Computed values

## Al1 As6 B1 Ga4 (Cm)
DFT-PBEsol results
mean distance from the As site to its first shell of neighbours: 2.381 Å

## As4 Ge1 Hf1 Sn2 (Cm)
DFT-PBEsol results
mean distance from the As site to its first shell of neighbours: 2.602 Å